First-principles data

[r2SCAN-D4/SMD//B3LYP-D4 with no outer waters] aqueous conversion of [Cu(C3H2O4)(H2O)3] (square pyramidal, doublet, ligand bound by 2 carboxyl O) to [Cu(C3H2O4)(H2O)2] (square planar, doublet, ligand bound by 2 carboxyl O), balanced by liquid water; ligand, in any protonation state: malonate (remark: not checked against measurements): standard Gibbs energy change at 25 °C = 5.5 kJ/mol
[ωB97M-V/SMD//B3LYP-D4 with no outer waters] aqueous conversion of [TiO(H3SiO4)(OH)2]⁻ (tetrahedral, singlet, ligand bound by 1 O, protonated at O ×3) to [Ti(H3SiO4)(OH)4(H2O)]⁻ (octahedral, singlet, ligand bound by 1 O, protonated at O ×3), balanced by liquid water; ligand, in any protonation state: silicate (remark: not checked against measurements): standard Gibbs energy change at 25 °C = 25.6 kJ/mol
[r2SCAN-D4/SMD//B3LYP-D4 with no outer waters] aqueous conversion of [Ce(OH)(H2O)7]²⁺ (dodecahedral, doublet) to [Ce(OH)(H2O)6]²⁺ (pentagonal bipyramidal, doublet), any H2O consumed or released counted as liquid water (remark: not checked against measurements; Ce's f orbital was held fixed, which can move it by several kJ/mol): standard Gibbs energy change at 25 °C = 3.4 kJ/mol
[r2SCAN-D4/SMD//B3LYP-D4 with no outer waters] aqueous conversion of [Ce(NO3)(OH)(H2O)6]⁺ (distorted tricapped trigonal prismatic, doublet, ligand bound by 2 O) to [Ce(NO3)(OH)(H2O)4]⁺ (pentagonal bipyramidal, doublet, ligand bound by 2 O), balanced by liquid water; ligand, in any protonation state: nitrate (remark: not checked against measurements; Ce's f orbital was held fixed, which can move it by several kJ/mol): standard Gibbs energy change at 25 °C = 14.3 kJ/mol
[r2SCAN-D4/SMD//B3LYP-D4 with no outer waters] aqueous conversion of [Pb(NH3)(H2O)5]²⁺ (distorted pentagonal pyramidal, singlet) to [Pb(NH3)(H2O)4]²⁺ (square pyramidal, singlet), any H2O consumed or released counted as liquid water (remark: not checked against measurements): standard Gibbs energy change at 25 °C = -1.7 kJ/mol
[r2SCAN-D4/SMD//B3LYP-D4 with no outer waters] aqueous conversion of [Ce(HO2)(OH)(H2O)5]⁺ (distorted dodecahedral, doublet, ligand bound by 1 O and 1 OH, protonated at coordinated O) to [Ce(HO2)(OH)(H2O)4]⁺ (pentagonal bipyramidal, doublet, ligand bound by 1 O and 1 OH, protonated at coordinated O), balanced by liquid water; ligand, in any protonation state: peroxide (remark: not checked against measurements; Ce's f orbital was held fixed, which can move it by several kJ/mol): standard Gibbs energy change at 25 °C = -2.9 kJ/mol
[ωB97M-V/SMD//B3LYP-D4 with no outer waters] aqueous conversion of [CrF3(H2O)]⁻ (square planar, quintet) to [CrF3(H2O)2]⁻ (square pyramidal, quintet), any H2O consumed or released counted as liquid water (remark: not checked against measurements): standard Gibbs energy change at 25 °C = 4.2 kJ/mol
[ωB97M-V/SMD//B3LYP-D4 with no outer waters] aqueous conversion of [GaCl2(OH)(H2O)2] (trigonal bipyramidal, singlet) to [GaCl2(OH)(H2O)] (tetrahedral, singlet), any H2O consumed or released counted as liquid water (remark: not checked against measurements): standard Gibbs energy change at 25 °C = -7.1 kJ/mol
[ωB97M-V/SMD//B3LYP-D4 with no outer waters] aqueous conversion of [Pb(C6H5O7)(H2O)2]⁻ (roughly square pyramidal, singlet, ligand bound by 1 alcohol OH and 2 carboxyl O, protonated at coordinated alcohol O) to [Pb(C6H5O7)]⁻ (trigonal pyramidal, singlet, ligand bound by 1 alcohol OH and 2 carboxyl O, protonated at coordinated alcohol O), balanced by liquid water; ligand, in any protonation state: citrate (remark: not checked against measurements): standard Gibbs energy change at 25 °C = -5.7 kJ/mol
[r2SCAN-D4/SMD//B3LYP-D4 with no outer waters] aqueous conversion of C6H7O7⁻ (singlet, protonated at alcohol O and carboxyl O ×2) to C6H7O7⁻ (singlet, closed by a hydrogen bond from an acidic OH to another of its oxygens, protonated at alcohol O and carboxyl O ×2), ligand, in any protonation state: citrate (remark: not checked against measurements): standard Gibbs energy change at 25 °C = -24.2 kJ/mol
[ωB97M-V/SMD//B3LYP-D4 with no outer waters] aqueous conversion of [ZnF2(OH)(H2O)]⁻ (tetrahedral, singlet) to [ZnF2(OH)]⁻ (trigonal planar, singlet), any H2O consumed or released counted as liquid water (remark: not checked against measurements): standard Gibbs energy change at 25 °C = 16.6 kJ/mol
[r2SCAN-D4/SMD//B3LYP-D4 with no outer waters] aqueous conversion of [Fe(NO3)3(H2O)2] (pentagonal bipyramidal, sextet, ligand bound by 5 O) to [Fe(NO3)3(H2O)3] (pentagonal bipyramidal, sextet, ligand bound by 4 O), balanced by liquid water; ligand, in any protonation state: nitrate (remark: not checked against measurements): standard Gibbs energy change at 25 °C = 15.9 kJ/mol